1. monoclinic ZrO2 (space group P21/c), N on O's site next to Ti on Zr's site, charge +2, spin 1/2, on the O site with 3 Zr at a mean 2.09 Å, about C1 symmetry, nucleus: Zr with 6 O at 2.05 to 2.27 Å and 1 N at 2.37 Å, 2.37 Å from the atom with the most spin: PBEsol on HSE06 geometries (remark: not checked against measurements) ⁹¹Zr quadrupole coupling constant C<sub>Q</sub> 29.1 MHz